hybrid DFT (HSE06) gives the (110) surface of CuPd₂Sc₃ in P4/mmm, No. 123 (6.9 Å thick film) a calculated band-gap energy of 0.0 eV.
hybrid DFT (HSE06) predicts that the (100) surface of Cd₅S₃SeTe in Imm2, No. 44 (6.4 Å thick film) has a calculated band-gap energy of 1.9 eV.